| Formula | System | Theory | Distance of the struck atom from its site (at 7.61 fs) [Å] | Distance of the struck atom from its site (at 10.05 fs) [Å] | Distance of the struck atom from its site (at 15.06 fs) [Å] | Distance of the struck atom from its site (at 22.98 fs) [Å] | Distance of the struck atom from its site (at 34.41 fs) [Å] | Distance of the struck atom from its site (at 49.86 fs) [Å] |
|---|---|---|---|---|---|---|---|---|
| InGaAs2 | primary knock-on indium atom, single 13.1 eV PKA trajectory in CuAu-ordered zinc blende, 144-atom cell, T = 0 K, struck atom bonded to 4 As, kick [0.59 -0.24 1] at 47° from the nearest bond, line passing 1.1 Å from the As atom 4.7 Å ahead | r2SCAN molecular dynamics | 0.35 | 0.47 | 0.69 | 1.02 | 1.46 | 2.01 |